Computed values

With rev-vdW-DF2, we obtain for BaBiSbO4 (C2/m) an E_f of -1.9 eV per atom.
With PBEsol, we obtain for neutral V_Si in Zr4SiC2 (P21/m) (28-atom cell, from the pure elements) a formation enthalpy of 2.9 eV.
With PBEsol, we obtain for the (10-11) surface of Ta7V6 (R-3m) (12.9 Å film) a surface energy of 2.9 J/m2.
With r2SCAN+rVV10, we obtain for Cl_O (next to 1 V) in iron vanadium oxide (FeVO4) (Imma) (1 in 16) a net spin magnetisation per cell of 1 μB and a maximum local spin moment of 3.983 μB.